Computed values

NbSe2 in P63/mmc, sheet, 1 layer; PBE+D3(BJ); energy of cleavage 0.64 J m-2
Cu₂NF in P4̄m2, neutral N-site vacancy, 32-atom simulation cell; PBE; mean outward displacement of first-shell atoms from the defect site -0.208 Å; maximum change in position of a host atom 0.554 Å
SrAs₂O₆ in P3̄1m, Si-on-As substitution, 1/6 substitution; PBEsol; theoretical largest gap near EF 3.523 eV; theoretical E_gap (HOMO-LUMO) 0.000 eV
yttrium(III) nitride, slab cut parallel to the (001) plane, about 7 Å thick, with gadolinium in place of the outermost yttrium; HSE03; theoretical band gap 0.33 eV
theta-aluminium oxide in C2/m, (0 0 1)-oriented surface, t_film = 10.9 Å; SCAN; ionization energy 6.92 eV
MgZnSe₂ in P3m1; PBE0@PBE; theoretical smallest direct gap 3.405 eV
In₂MnFeO₆ in P6̄m2, neutral O interstitial, 30-atom simulation cell; PBE (remark: not the ground state); maximum change in position of a host atom 0.304 Å
Pb₂ZrSnO₆ in P4mm; MACE-MPA-0+D3(BJ) (machine-learned potential); atomic volume 14.4 Å³ per atom
alpha-cadmium indium selenide, neutral In on the Cd site, 28-atom simulation cell; PBEsol; mean outward displacement of first-shell atoms from the defect site -0.022 Å; maximum change in position of a host atom 0.042 Å
delafossite PdCoO2 in R-3m, neutral Pd vacancy, 28-atom cell; PBEsol (remark: doubtful); density of states within about 0.4 eV of the Fermi energy 0.509 states/eV per atom
demicheleite-(Cl) (bismuth thiochloride) in Pnma; HSE06@PBE; theoretical largest gap near EF 2.414 eV; theoretical E_gap (HOMO-LUMO) 2.414 eV; vs experiment: band gap 1.89 eV (SbSI type)
zirconium monogermanide in Pnma; LDA; heat of formation -0.90 eV per atom